formula & system & theory & remark & shortest B-F bond distance [Å] & longest B–F bond length [Å] & B(adsorbate)-O(surface) bond distance [Å] & height along the surface normal, measured from the adsorbate-free slab's topmost heavy atom [Å] \\
\hline
OH-terminated m-HfO$_2$($\bar{1}$11) (terminal OH: 2.3 nm⁻², bridging OH: 2.3 nm⁻²) & B atom (bonded to 3 F, and to O of the surface) of intact adsorbed BF3, at a coverage of 0.76/nm² & r2SCAN+rVV10 & - & 1.34 & 1.46 & 1.45 & 0.4 \\
amorphous Al2O3 with 7.2 F per nm² & B atom (bonded to 3 F, and to O of the surface) of intact adsorbed BF3, coverage 0.90 per nm² & r2SCAN+rVV10 & one small patch, and a learned potential made the glass; the surface is metastable, as it has a lower form; a bond of the surface opens & 1.32 & 1.54 & 1.43 & -0.9 \\